First-principles data

With r2SCAN+U, we obtain for MnFe3In3GaO12 in P63/mmc a bulk elastic modulus of 190 GPa.